* clean Si(001)-2×1, reaction AlCl3(g) → AlCl2* + Cl* (dissociative adsorption; the two halves go to the two atoms of one dimer) at whichever two nearby dimer atoms give the lowest path (bare Si and bare Si), 2.36 nm² cell: HSE06-D3(BJ)//r2SCAN+rVV10 (remark: its k-points omit Γ, so the gap may be too wide) theoretical pre-reaction bandgap of the thin slab with surface states included 0.94 eV, highest occupied level of the slab relative to the vacuum level before the reaction -5.49 eV, lowest unoccupied eigenvalue of the slab prior to the step (E<sub>vac</sub> = 0) -4.55 eV, theoretical HOMO–LUMO gap of the thin slab with adsorbed reaction products (including surface states) 1.00 eV
* bilayer of GaSe-type Ga2SSe (S-Ga-Ga-Se from the bottom) on ZrS2 midway between AbC AccA and AbC BaaB stacking, stacking listed bottom to top, anions in uppercase, layers strained to a common in-plane lattice constant: optB86b-vdW (remark: not checked against measurements) electrostatic potential jump from the vacuum below to the vacuum above 293.7 mV
* clean iridium (111) surface, ordered monolayer of the thiol C12H10S (R-SH → RS* + ½ H2, R = biphenyl-4-yl), grafting density 5.24 molecules/nm², 2 per simulation cell: BEEF-vdW on rev-vdW-DF2 geometries (remark: this kind of calculation missed its lab check; such changes were mostly too negative) coating-induced work function change -2.59 eV
* amorphous Ga<sub>2</sub>O<sub>3</sub>, Ga atom (neighbours O at 1.90, 1.91, 1.97 and 2.05 Å; H at 1.57 Å; nearest metal Ga at 3.04 Å; 1.57 Å from the defect) at interstitial H (charge -1; as H on metal; nearest metals Ga at 1.6 Å, Ga at 2.5 Å, Ga at 3.0 Å, Ga at 3.2 Å and Ga at 3.3 Å): r2SCAN ΔSCF (remark: not checked against measurements; a learned potential made the glass; usually not the lowest form at this charge; includes a lasting rearrangement of the glass; without the cell's charged background, about 0.2 eV higher per unit of positive charge) Ga 2p core-level shift (CLS) from the mean Ga binding energy in the pristine film -0.66 eV
* product complex of the gas-phase protolysis Mo((CH3)3CN)2(N(CH3)2)2 + N2H4 → Mo((CH3)3CN)2(N(CH3)2)(NH2NH) + HN(CH3)2, multiplicity = 1: PBE0-D3(BJ)//ωB97X-D3(BJ) (remark: not checked against measurements) relative enthalpy at 298 K (vs. separated reactants) -25.0 kJ mol⁻¹
* layer of atomic O on the N-terminated ε-TaN(10-11) surface, 4.8 O atoms per nm²: BEEF-vdW on rescaled rev-vdW-DF2 geometries (remark: the same calculation in rev-vdW-DF2 missed its lab check on pure metals) layer adsorption energy per O atom, referenced to H<sub>2</sub>O(g) minus H<sub>2</sub>(g), exothermic negative -1.89 eV
* a-GeO<sub>2</sub>, reaction Ge-O + NH3 → Ge-NH2 + H-O of one molecule with one Ge-O bond, for cleavage of one 1.75 Å bond selected for a low transition-state energy, where the attacked Ge has 4 O neighbors and the departing O has 2 Ge neighbors, with an Ge–O–Ge angle of 160°: r2SCAN+rVV10 (remark: this method missed its lab check on reaction energies; a learned potential made the glass; the product is barely a minimum) reaction free energy ΔG (T = 25 °C, p = 1 bar for each gas) 0.27 eV, reaction free energy ΔG (T = 400 °C, p = 1 bar for each gas) 0.90 eV, reaction free energy ΔG (T = 900 °C, p = 1 bar for each gas) 1.71 eV
* the gas-phase protolysis B(CH3)(NH2)2 + NH3 → B(NH2)3 + CH4: PW6B95-D3(BJ)//ωB97X-D3(BJ) (remark: the same calculation in ωB97M-V missed its lab check on activation energies) activation enthalpy at 298 K relative to the separated reactants on the singlet surface 206.6 kJ mol⁻¹
* reaction of H<sub>3</sub>PO<sub>4</sub> with Si(OH)<sub>3</sub>–OSiH<sub>3</sub> (model compound for SiO<sub>2</sub>) that cleaves the Si–O linkage in aqueous solution, no explicit water beyond the model, etchant concentration 1 mol·L⁻¹, associative mechanism: DLPNO-CCSD(T)/CBS//B3LYP-D4 plus ωB97M-V/SMD solvation (remark: this method missed its lab check) ΔG(separated reactants → reactant complex) at 25 °C 14.9 kJ mol⁻¹, free energy of TS1 (Si–O formation with H transfer) relative to the isolated reactants at 25 °C 85.0 kJ mol⁻¹, free energy ΔG of the reaction intermediate referenced to infinitely separated reactants (adduct, 25 °C) 61.6 kJ mol⁻¹, Gibbs free energy change from the separated reactants to the product complex at 25 °C 27.7 kJ mol⁻¹
* low-cristobalite SiO<sub>2</sub>(101) with 4.9 single silanol groups per square nanometre, reaction O-Mn(EtCp)* + HCOOH → O-Mn(O2CH)* + EtCpH (co-reactant's ligand exchange; following O-H* + Mn(EtCp)2 → O-Mn(EtCp)* + EtCpH; the grafted Mn is bonded to one O and one OH of the surface), cell cross-section 1.63 nm² parallel to the surface: transition-state theory on r2SCAN+rVV10 (remark: this method missed its lab check on barriers; the products lie above the transition state) log10 k (s⁻¹) for barrier crossing from the adsorbed state, 100 °C 8.4, log10 k (s⁻¹) for barrier crossing from the adsorbed state, 200 °C 9.4, log10 k (s⁻¹) for barrier crossing from the adsorbed state, 300 °C 10.1, log10 k (s⁻¹) for barrier crossing from the adsorbed state, 400 °C 10.5
* polar orthorhombic (Pca21) Hf0.25Zr0.75O2 with Ba on 3.12% of the cation sites and compensating vacancies on 1.56% of the O sites, stress-free, one quasi-random Zr24Hf7BaO63 cell, single domain, axis 1 the long one and 3 along the polarization as counted from fluorite: DFT (PBEsol) (remark: not checked against measurements) C<sub>11</sub> 350 GPa, C<sub>22</sub> 344 GPa, C<sub>33</sub> 346 GPa, C<sub>23</sub> 115 GPa, C<sub>13</sub> 107 GPa, C<sub>12</sub> 134 GPa
* β-Si<sub>3</sub>N<sub>4</sub>(0001) with surface densities of 6.0 nm⁻² for NH<sub>2</sub> and 6.0 nm⁻² for NH, band of the rock of NH2 bonded to Si (3 modes per cell) at the reacting site before the step N-H* + RuCp2 → N-Ru(C5H5)* + CpH, cell covering 1.5 square nanometres: r2SCAN+rVV10 (remark: not checked against measurements) out-of-plane IR intensity per cell 4.3 km/mol
* amorphous 3:1:1 indium-gallium-zinc oxide, O atom (bonded to 2 In and 1 Ga; 3.11 Å from the defect) at an O vacancy holding one H (charge -1; as H on metal; the missing O was bonded to 2 In and 2 Zn; nearest metals Zn at 1.8 Å, Zn at 1.9 Å, In at 2.1 Å, In at 2.6 Å and Zn at 3.7 Å): DFT (r2SCAN) (remark: such values missed their lab check; a learned potential made the glass; it may ionize in a larger cell; metals trap two of the electrons, and in HSE06 such forms are almost never as stable as charge +1) C_Q (e²qQ/h) of ¹⁷O 3.94 MHz, η (EFG) 0.64
* 4H-silicon carbide, Ga-O pair (Ga<sub>Si</sub>–O<sub>i</sub>), lowest-energy configuration for each charge state: DFT (r2SCAN) (remark: the pair may not be bound; not checked against measurements) relaxation volume ΔV<sub>rel</sub> of the -1 charge state, Fermi energy at the valence band edge 14.7 Å^3, relaxation volume for q = -1, E<sub>F</sub> at the CBM 14.3 Å^3, biaxial strain coefficient of the formation energy ((001) plane, tensile strain positive) in charge state -1, Fermi energy at the valence-band maximum -449 meV/%, strain sensitivity of the defect formation energy under [100] uniaxial tensile stress, signed minimum over orientations (q = -1, Fermi level at VBM) -246 meV/%, max. dE_f/dε over orientations (uniaxial stress ∥ [100], tensile ε > 0, q = -1, E<sub>F</sub> = E<sub>VBM</sub>) -47 meV/%
* reaction of Ti(CH<sub>3</sub>)Cl<sub>3</sub> with HI to form TiCl<sub>3</sub>I and CH<sub>4</sub> in the gas phase: CCSD(T)//ωB97X-D3(BJ) (remark: the same calculation in ωB97M-V missed its lab check on transition metals' reaction enthalpies) reaction enthalpy ΔH<sub>r</sub> (298 K) -152.3 kJ mol⁻¹
* clean NiAl(110) surface, ordered monolayer of the thiol C11H22S (R-SH → RS* + ½ H2, R = undec-10-enyl), grafting density 4.33 molecules/nm², 1 per simulation cell: r2SCAN+rVV10 on rev-vdW-DF2 geometries (remark: this kind of calculation missed its lab check; such changes were mostly too negative) coating-induced work function change -1.07 eV
* Ga3AlP4 (space group P-43m), Sn on Ga's site, an ordered alloy: DFT (r2SCAN) Q<sub>Bader</sub>(Sn), q = +1 1.08 e
* reaction W(CH3)6(g) + 3 chd(g) → W(s) + 3 C6H6(g) + 6 CH4(g), chd: 1,3-cyclohexadiene: r2SCAN+rVV10//rev-vdW-DF2 (remark: this method missed its lab check, putting depositions too far uphill) ZPE-uncorrected reaction energy (electronic energies only) -7.89 eV, thermodynamic driving force as ΔG of reaction at 200 °C, each gas at 1 bar -10.93 eV, thermodynamic driving force as ΔG of reaction at 300 °C, each gas at 1 bar -11.53 eV, thermodynamic driving force as ΔG of reaction at 400 °C, each gas at 1 bar -12.12 eV
* zincite (zinc oxide), Cu-Ga pair (Cu<sub>Zn</sub>–Ga<sub>Zn</sub>), charge 0, atom: O with 1 Ga at 1.88 Å and 3 Zn at 2.01 to 2.03 Å, 1.9 Å from the defect: HSE06 ΔSCF on r2SCAN geometries (remark: such values missed their lab check) ΔE<sub>B</sub>(O 1s) relative to the perfect crystal 0.66 eV
* clean GaAs(110), C atom (in C6H14N; bonded to H, N and 2 C; one of 2 alike) of the adsorbed product of the step SiH3(NiPr2) → SiH3* + NiPr2*, surface concentration Γ = 0.74 nm⁻²: r2SCAN ΔSCF on r2SCAN+rVV10 geometries (remark: not checked against measurements; the product may have lower forms) core-level C 1s binding-energy shift (relative to C bonded to H, N and 2 C in gaseous SiH3(NiPr2)) -1.57 eV, initial-state part of the C 1s shift (relative to C bonded to H, N and 2 C in gaseous SiH3(NiPr2)) 0.06 eV, final-state (screening) part of the C 1s shift (relative to C bonded to H, N and 2 C in gaseous SiH3(NiPr2)) -1.63 eV
* SiCl4 adsorbed on Si-terminated PtSi(011) (axes b < a < c) precovered with 3.8 PF3 per nm², 1.58 nm² cell: r2SCAN+rVV10//rev-vdW-DF2 (remark: the same calculation in rev-vdW-DF2 missed its lab check on clean surfaces; the layer has a lower arrangement that the search missed) adsorption energy (negative values indicate binding) -0.43 eV, weakening of adsorption relative to the clean surface (positive if weaker) 0.01 eV
* amorphous In-Ga-Zn oxide (In:Ga:Zn = 4:1:1), O atom (bonded to 4 In at 2.02 to 2.52 Å), defect-free, quenched sample 6: r2SCAN with semicore states (remark: such values missed their lab check; a learned potential made the glass; the sign means little, as η is near 1) C_Q (e²qQ/h) of ¹⁷O -2.85 MHz
* 0.25 ML O(hcp)/Ru(0001)-(2×2), Cl atom (bonded to W, and to 2 Ru of the surface) of intact adsorbed WCl5, surface concentration Γ = 0.99 nm⁻²: r2SCAN ΔSCF on r2SCAN+rVV10 geometries (remark: not checked against measurements) Cl 2p3/2 binding energy shift relative to Cl bonded to H in gas-phase HCl (work function of the adsorbate-free surface added) -3.29 eV, Cl 2p3/2 BE shift, initial-state part (adsorbate-free surface WF added, reference: Cl bonded to H in gas-phase HCl) 1.21 eV, electronic relaxation part of the work-function-corrected chlorine 2p3/2 XPS shift vs. Cl attached to H in HCl vapour (Φ of the adsorbate-free surface added) -4.50 eV
* F-terminated m-HfO<sub>2</sub>(-111) (18.3 F nm⁻²), surface Hf atom (bonded to 4 F and 4 O; 2.2 Å below the adsorbate-free surface's top heavy atom) beside intact adsorbed SiH2(NHtBu)2, surface concentration Γ = 0.76 nm⁻²: r2SCAN on r2SCAN+rVV10 geometries (remark: the surface is metastable, as it has a lower form; a bond of the surface opens) ground-state QTAIM charge of Hf 2.73 e
* bare Mo(110) surface, C atom (bonded to 3 H and C; one of 4 alike) of intact adsorbed Hf(NEtMe)4, surface concentration Γ = 0.65 nm⁻²: r2SCAN on r2SCAN+rVV10 geometries (remark: a charge-transfer final state, so the main line may lie higher) QTAIM charge of C in the presence of the core hole, including the hole's charge -1.11 e, Bader electron gain ΔN of the adsorbate in response to core ionization (overestimates the transferred charge) 0.53
* 2H-MoTe2 (space group P63/mmc), Ni on Mo's site: r2SCAN+rVV10 Q<sub>Bader</sub>(Ni), q = +2 0.06 e, Q<sub>Bader</sub>(Ni), q = +1 0.06 e
* the reaction Ru(acac)3* → Ru(CH3C(O)CC(CH3)O)(acac)2* + H* on Al-terminated RuAl(100) precovered with 11.2 H per nm², 1.61 nm² cell, acac: acetylacetonate: harmonic transition-state theory on rev-vdW-DF2 (remark: this method missed its lab check on clean surfaces' barriers; the barrier may be far too high, as the path may not begin at the reactant's lowest pose; may be too fast, as any rise to the separated fragments isn't counted) log10 k<sub>f</sub>(200 °C) in s⁻¹ -12.0, log10 k<sub>f</sub>(300 °C) in s⁻¹ -8.0, log10 k<sub>f</sub>(400 °C) in s⁻¹ -5.2
* AlAs (space group F-43m), S on As's site at the Al core of the 90° Shockley partial, Burgers vector 1/6⟨112⟩, line along ⟨110⟩, glide plane (111), core structure: glide set, with the double-period reconstruction, one defect per 16.1 Å of line: DFT (r2SCAN) (remark: this method missed its lab check in Si; includes the potential of a charged line, which depends on the cell) E<sub>b</sub> to the dislocation (q = +1, E<sub>b</sub> > 0 attractive) 0.68 eV
* H-covered Ge(001)-2×1, reaction Ga(CH3)3(g) + H* → Ga(CH3)2* + CH4(g) (exchange with a surface group; the two bonds swap partners) at a surface Sn atom next to Ge, 2.56 nm² cell: r2SCAN+rVV10 change in activation energy on including ZPE, with the adsorbed state as the initial state 0.00 eV, zero-point vibrational contribution to the energy of the activated complex, relative to the separated reactants 0.04 eV, change in the pre-reaction adsorption energy on including ZPE 0.05 eV, difference in zero-point energy between the separated products and the separated reactants (products minus reactants) 0.11 eV
* niobium disilicide (NbSi<sub>2</sub>) (space group P6<sub>2</sub>22, hexagonal), C40-type structure, tensile axis [2-1-10], uniaxial stress state: RPBE (remark: the same calculation in r2SCAN missed its lab check) ideal tensile strength (first maximum of the true stress) 26.6 GPa
* polar orthorhombic (Pca21) HfO<sub>2</sub> with Mg on 6.25% of the cation sites and W on 6.25% of the cation sites, relaxed lattice parameters and positions (zero stress), one Hf<sub>28</sub>Mg<sub>2</sub>W<sub>2</sub>O<sub>64</sub> SQS, no configurational averaging: DFT (r2SCAN) (remark: not checked against measurements) bulk modulus (Voigt–Reuss–Hill average) 194 GPa, G<sub>H</sub> 107 GPa
* amorphous indium-zinc oxide (2:1 In:Zn), In atom (neighbours O at 2.07, 2.12, 2.15 and 2.18 Å; H at 1.84 Å; nearest metal Zn at 3.23 Å; 1.84 Å from the defect) at an O vacancy holding two H (charge 0; as two H on metals; the missing O was bonded to 3 In and 1 Zn; nearest metals In at 2.0 Å, In at 2.1 Å, In at 2.4 Å, Zn at 2.7 Å and In at 3.3 Å): HSE06 ΔSCF on r2SCAN geometries (remark: not checked against measurements; a learned potential made the glass) In 3d core-level shift (CLS) from the mean In binding energy in the pristine film 0.09 eV